First-principles data

Task: estimate the PBEsol result for trigonal Lu2YSc3O9 (P3m1) (+3% biaxial strain parallel to (0001), zero out-of-plane strain).
Answer: computed minimum vertical band gap 3.680 eV

Q: What does PBE give for tetragonal V4NiSn (P4/mcc)?
A: The maximum spin magnetic moment on a single atom is 0.220 μB.